DFT results

Calculations on wurtzite ZnS with Cd on 25% of the cation sites (stress-free, one quasi-random Zn36Cd12S48 cell) with DFT-HSE06 (remark: not checked against measurements) yield a piezoelectric coupling coefficient k_t^2 of 0.5 %.
Calculations on the gas-phase dissociative electron attachment e⁻ + CHF2O → CHF2 + O⁻ (parent molecule: difluoromethoxy radical) with PBE0-D3(BJ)//ωB97X-D3(BJ) (remark: not checked against measurements) yield an E_th (thermochemical, 0 K) of 2.89 eV.